First-principles data

AgIn4Ga2 [Cc] by DFT-r2SCAN -> Ga 4s orbital occupancy per atom 1.2, occupied Ga 4s band center relative to the Fermi level -6.13 eV, Ga 4p orbital occupancy per atom 2.1, occupied Ga 4p band center relative to the Fermi level -3.43 eV
nickel aluminum arsenide Ni6AlAs [P4/mmm] by DFT-r2SCAN -> Ni–Al nearest-neighbor distance 2.49 Å, d_NN(Ni–Ni) 2.49 Å, Ni–As nearest-neighbor distance 2.50 Å
calcium tantalum molybdenum oxide Ca2TaMoO6 [P2_1/c] by r²SCAN+U -> E_above_hull 0.0 meV/atom, density ρ 6.14 g/cm³, formation energy E_f calculated with spin–orbit coupling (SOC) -3.096 eV per atom
Ba-Pd-In compound Ba3PdIn [C2/m] by DFT-r2SCAN -> logarithmic derivative of the magnetic moment with respect to volume 0.70, bulk modulus under hydrostatic loading 18.8 GPa
Sc-Co-Al compound Sc5Co6Al [Cmmm] by DFT-r2SCAN -> V_zz(Al) 0.41 ×10²¹ V/m², asymmetry parameter η of the Al EFG tensor 0.46, Al NQCC (absolute value) 1.44 MHz, highest Al NQR frequency 0.415 MHz
potassium silver tin bromide KAgSn2Br6 [P1] by DFT-HSE06 -> computed min. direct gap 3.18 eV, computed band gap in the presence of spin-orbit coupling 3.06 eV, computed smallest direct gap including spin–orbit coupling (SOC) 3.07 eV
potassium sodium uranium bromide KNaUBr6 [P-31c] by r²SCAN+U -> Na NQCC (absolute value) 0.183 MHz, highest Na NQR frequency 0.092 MHz, V_zz(Br) 9.43 ×10²¹ V/m², asymmetry parameter η of the Br EFG tensor 0.51, Br NQCC (absolute value) 70.4 MHz, highest Br NQR frequency 36.7 MHz
cesium silver cerium iodide Cs2AgCeI6 [Fm-3m] by r²SCAN+U -> valence band edge splitting ΔE_v between spin channels 0.28 eV, energy separation between the spin-up and spin-down conduction band minima 0.90 eV